First-principles data

Compound	Symmetry	System	Method	Result
MgO	No. 225	Sb at the Mg position (SbMg), net charge +1 e	HSE06	distance from Sb to O (the 6 nearest O) 2.20 Å; stretching force constant between Sb and O (the 6 nearest O) 3.0 eV/Å²
monoclinic Ga2O3	-	Sb at the Ga position (SbGa), neutral defect on the octahedrally coordinated Ga site	HSE06	distance from Sb to O (the 5th to 6th nearest O) 2.36 Å; stretching force constant between Sb and O (the 5th to 6th nearest O) 1.2 eV/Å²
GaInZnO4	No. 160	Sb at the Ga position (SbGa), modeled as ordered, uncharged defect	r2SCAN	distance from Sb to O (the nearest O) 2.07 Å; distance from Sb to O (the 2nd to 3rd nearest O) 2.13 Å; distance from Sb to O (the 4th nearest O) 2.13 Å; distance from Sb to O (the 5th nearest O) 2.14 Å